Computed values

With HSE06 hybrid DFT, we obtain for the Cr_V defect in Nb2V2C3 (space group C2/m) (doped with 16.7% chromium) a density of states within about 0.4 eV of the Fermi level of 0.351 states/eV per atom.
With r2SCAN meta-GGA, we obtain for the Cu_Rh[0] defect in IrRhCuSi (space group F-43m) (32 atoms/cell) (remark: doubtful: the average over energy may be far from the value at the Fermi level itself, and can even change the other way) a density of states within about 0.4 eV of the Fermi level of 0.330 states/eV per atom.
With DFT (PBEsol), we obtain for Zr3V3C (space group Fd-3m) a density of states within about 0.4 eV of the Fermi level of 1.204 states/eV per atom.
Calculations on Co3NiO8 (space group R-3m) with r²SCAN+rVV10 yield a density of states within about 0.4 eV of the Fermi level of 0.551 states/eV per atom, a spin polarisation near the Fermi level of -79.06 % and a largest spin moment on one atom of 0.731 μB.
Calculations on TiRhPtPd (space group P-1) with r²SCAN+SOC yield a density of states within about 0.4 eV of the Fermi level of 0.616 states/eV per atom.
Calculations on Zn substituting for Cu in Au5CuBi (space group P4/mmm) (1 in 4) with vdW-DF2 yield a density of states within about 0.4 eV of the Fermi level of 0.353 states/eV per atom.
With DFT (PBEsol), we obtain for Pd substituting for Au in CaAu4Cd2 (space group I4/mmm) (1 in 16) a density of states within about 0.4 eV of the Fermi level of 0.304 states/eV per atom.
With r²SCAN+SOC, we obtain for the V_Se[0] defect (site 2 of 2) in Y6SiAs2Se3 (space group C2/m) (36 atoms/cell) a density of states within about 0.4 eV of the Fermi level of 0.297 states/eV per atom.
With DFT (PBEsol), we obtain for a neutral Sc vacancy (site 3 of 3) in Sc3HfSn2C2 (space group P3m1) (32-atom cell) a density of states within about 0.4 eV of the Fermi level of 0.368 states/eV per atom.
With r2SCAN meta-GGA, we obtain for NbVCr4 (space group F-43m) a density of states within about 0.4 eV of the Fermi level of 1.098 states/eV per atom.
Calculations on the V_Al[0] defect in MnAlB (space group C2/m) (36 atoms/cell) with DFT (PBEsol) yield a density of states within about 0.4 eV of the Fermi level of 0.571 states/eV per atom.
Calculations on the Cd_Pd defect in delta-Pd2Al3 (on 1 of 18 sublattice sites) with r2SCAN meta-GGA yield a density of states within about 0.4 eV of the Fermi level of 0.215 states/eV per atom.
Calculations on the Ag_Pd[0] defect (6-fold site) in AgPd2AuO4 (space group P2/m) (24 atoms/cell) with DFT (PBEsol) yield a density of states within about 0.4 eV of the Fermi level of 0.395 states/eV per atom.
With DFT (PBEsol), we obtain for the Pt_Ru[0] defect (next to 3 Rh and 9 Ru) in Ru3RhPt2 (space group P3m1) (54 atoms/cell) a density of states within about 0.4 eV of the Fermi level of 1.081 states/eV per atom.
Calculations on the B_S defect in Ti2InS (space group R3m) (on 1 of 7 sublattice sites) with r²SCAN+SOC yield a density of states within about 0.4 eV of the Fermi level of 0.661 states/eV per atom.
Calculations on the Tl_Ga defect in Mg6ZnGa (space group I4/mmm) (on 1 of 5 sublattice sites) with optB88-vdW (remark: doubtful) yield a density of states within about 0.4 eV of the Fermi level of 0.358 states/eV per atom.